Calculated properties

formula & case & theory & remark & result \\
\hline
Cl-passivated Si(001)-(2×1) with rebonded SB step edges & reaction Si2H6(g) + Cl* → SiH3* + SiH3Cl(g) (exchange with a surface group; the two bonds swap partners) at a surface Si atom that is rebonded to a step, in-plane supercell area 4.73 nm² & transition-state theory on HSE06-D3(BJ)//r2SCAN+rVV10 & not checked against measurements & lg(r/s⁻¹) per free surface site, gas → TS, 1 Torr, 400 °C -12.7; lg(r/s⁻¹) per free surface site, gas → TS, 1 Torr, 600 °C -9.3; lg(r/s⁻¹) per free surface site, gas → TS, 1 Torr, 800 °C -7.2; lg(r/s⁻¹) per free surface site, gas → TS, 1 Torr, 1000 °C -5.7; log10 of the rate constant in s⁻¹ from the adsorbed state at 400 °C -4.9; log10 of the rate constant in s⁻¹ from the adsorbed state at 600 °C -1.1 \\
amorphous SiO$_2$ surface bearing 4.1 Si-CH$_3$ groups per square nanometer & etch step (*O)2Si(CH3)2 + HF(g) → (*O)2SiF(CH3) + CH4(g) (HF replacing CH3), reacting Si: initial d(Si-O) = 1.64, 1.65 Å, d(Si-C) = 1.84, 1.85 Å, 1.84 Å bond broken, 1.45 nm² supercell & transition-state theory on rev-vdW-DF2//r2SCAN+rVV10 & r2SCAN+rVV10 missed its lab check on barriers; may include the release of crowding strain; one patch of a glass that a learned potential made; one site of one small amorphous model & common logarithm of the rate in s⁻¹ per empty site for crossing the barrier from the gas at 1 Torr and 25 °C -20.1; common logarithm of the rate in s⁻¹ per empty site for crossing the barrier from the gas at 1 Torr and 250 °C -10.4; common logarithm of the rate in s⁻¹ per empty site for crossing the barrier from the gas at 1 Torr and 600 °C -5.2; log10 of the rate constant in s⁻¹ for reaction from the adsorbed state at 25 °C -16.7; log10 of the rate constant in s⁻¹ for reaction from the adsorbed state at 250 °C -4.6; log10 of the rate constant in s⁻¹ for reaction from the adsorbed state at 600 °C 1.8 \\